[r2SCAN] ScTiCu4In2 (P4/mmm): intraband plasma frequency Ωp = 4.1 eV, rms Fermi velocity = 0.60 ×10⁶ m/s, logarithmic average phonon frequency ω_log = 14 meV, root-mean-square phonon energy ħω_2 weighted by electron–phonon coupling = 18 meV, electron-phonon coupling constant λ times mean square phonon energy = 63 meV², λ-weighted median phonon energy = 14 meV
[r2SCAN + spin-orbit coupling] BaW2TeO9 (P21), electrons: thermopower S with 1e+18 carriers/cm³ at 900 K = -804 uV/K, thermopower S with 1e+19 carriers/cm³ at 900 K = -606 uV/K, thermopower S with 1e+20 carriers/cm³ at 900 K = -407 uV/K, thermopower S with 1e+21 carriers/cm³ at 900 K = -205 uV/K
[r2SCAN + spin-orbit coupling] Cu2HgGeTe2S2 (Fmm2) (remark: The undoped crystal's own electrons and holes change the coefficient by 10 μV/K or more up to 10²⁰ per cm³ at 300 K, up to 10²⁰ at 600 K and up to 10²¹ at 900 K, and the second set's often at heavier doping and lower temperature too. Those values, of which some even have their sign reversed, hang on the overlap, and on giving electrons and holes the same relaxation time. r2SCAN can close a real gap. HSE06 gives these bands a gap of 0.40 eV): Seebeck tensor component Scc at 300 K without doping = 4 uV/K, Seebeck tensor component Scc at 600 K without doping = -26 uV/K, Seebeck tensor component Scc at 900 K without doping = -51 uV/K
[r2SCAN and r2SCAN+rVV10] Hf2Se3S3 (Pm): ion-clamped dielectric constant = 7.69, lattice contribution to the static dielectric constant = 2.97, n = 2.77, refractive index anisotropy (Δn) = 0.667, sub-bandgap reflectance = 0.221, electronic polarizability αe = 29.6 Å³ per formula unit